DFT results

formula; space group; theory; computed band gap E_g [eV]
hexagonal Ca1 Cu2 Si1; P63/mmc; DFT-PBEsol; 0.00